Compound; Space group; Case; Functional; Remark; E_form [eV]
Ir2La2Ni; #12; neutral H interstitial defect, 30-atom simulation cell, with respect to the elemental phases; r2SCAN-L; doubtful: it includes the strain energy of another functional's geometry; -0.14
Pb8SSe6Te; Cmmm; neutral Te-on-Pb antisite (next to 6 Se), 32-atom cell, from the pure elements; PBEsol; -; 2.06